Task: estimate the r2SCAN-D4//ωB97X-D3(BJ) result for the gas-phase electron-impact dissociative ionization IrF₄ + e⁻ → F⁺ + IrF₃ + 2e⁻ (remark: not checked against measurements).
Answer: thermochemical threshold energy at 0 K 21.81 eV

Q: What does r2SCAN-D4//ωB97X-D3(BJ) give for ZnI⁺ formation from gas-phase ZnFI (e⁻ + ZnFI → ZnI⁺ + F + 2e⁻) (remark: not checked against measurements)?
A: The thermochemical threshold energy at 0 K is 13.55 eV.

Task: estimate the ωB97M-V//ωB97X-D3(BJ) result for ion-pair production in the gas phase (e + SiS₂ → SiS⁺ + S⁻ + e) (remark: not checked against measurements).
Answer: thermochemical threshold energy at 0 K 11.46 eV

Q: What does r2SCAN-D4//ωB97X-D3(BJ) give for the gas-phase dissociative ionization e⁻ + SiBr(NMe2)3 → Si(NMe2)3 + Br⁺ + 2 e⁻ (remark: not checked against measurements)?
A: The thermochemical threshold energy at 0 K is 16.06 eV.

Q: What does B2GP-PLYP-D3(BJ)//ωB97X-D3(BJ) give for the gas-phase dissociative electron attachment e⁻ + Ir(Me-amd)(CO) → Ir(Me-amd)⁻ (rearranged) + CO (Me-amd: N,N'-dimethylacetamidinato) (remark: not checked against measurements; includes a large, rough spin-orbit shift; spin-contaminated)?
A: The thermochemical threshold energy at 0 K is 2.77 eV.

Task: estimate the CCSD(T)//ωB97X-D3(BJ) result for the gas-phase dissociative ionization e⁻ + c-Si6H12 → H11Si6 (SMILES [SiH]1[SiH2][SiH2][SiH2][SiH2][SiH2]1) + H⁺ + 2 e⁻ (parent molecule: cyclohexasilane) (remark: not checked against measurements).
Answer: thermochemical threshold energy at 0 K 17.21 eV

Task: estimate the B2GP-PLYP-D3(BJ)//ωB97X-D3(BJ) result for gas-phase negative ion formation via e⁻ + CoO₂ → CoO + O⁻ (remark: not checked against measurements; a ground state's spin is unsure; spin-contaminated).
Answer: thermochemical threshold energy at 0 K 2.59 eV

Q: What does r2SCAN-D4//ωB97X-D3(BJ) give for the Sn(O₂CH)⁺ + O₂CH⁻ channel in the electron-impact ion-pair dissociation of gas-phase Sn(O₂CH)₂ (remark: not checked against measurements)?
A: The thermochemical threshold energy at 0 K is 7.83 eV.